Calculated properties

Compound  Symmetry  Case  Theory  Formation energy [eV]
AlAsGa₂P₂  Cm, monoclinic  Alᵢ⁰ defect, 36-atom supercell, elemental reference states  PBEsol  3.44